FeAlTiO5 in Cmc21 by r²SCAN+U -> bulk modulus K 201 GPa
Y2Co2Al in Immm, (001) surface by DFT (r2SCAN) -> surface energy σ 1.12 J/m2
K8Sb2Se in P3m1, #156 by DFT (r2SCAN) -> enthalpy of formation -0.72 eV atom⁻¹
SrZnSn2 in Cmcm, #63 by DFT (r2SCAN) -> enthalpy of formation -0.45 eV atom⁻¹
Dy3Co6Sn5 in Immm, #71 by DFT (r2SCAN) -> ρ_calc 9.21 g/cm^3, energy relative to the most stable decomposition products 55 meV per atom, density of states at the Fermi level 0.61 per eV per atom
ordered In0.2Al0.8Sb in I-4, #82 by r²SCAN+rVV10 -> modulus of rigidity 30 GPa, E-modulus 76 GPa
Nb2Cr2C3 in C2/m, #12 by DFT (PBEsol) -> total magnetic moment per atom 0.00 μB/atom
MnGa2 in P-1, #2, (1-10) surface by DFT (r2SCAN) -> surface energy σ 0.87 J/m2